Simulation summary

Task: estimate the DFT-r2SCAN result for Na2PaS3 (space group C2/m).
Answer: magnitude of the Pa spin magnetic moment with spin-orbit coupling 0.84 μ_B